{"formula": "Ti2Si2MoC5", "sg": "P3m1", "case": "P3m1 order with 0% unlike pairs", "xc": "RPA@r2SCAN", "relative energy vs. the P3m1 ordering with 25% heteroatomic pairs [meV/atom]": 36.77}
{"formula": "PbReF6", "sg": "R-3", "xc": "vdW-DF", "electron effective mass m* [m_0]": 2.27}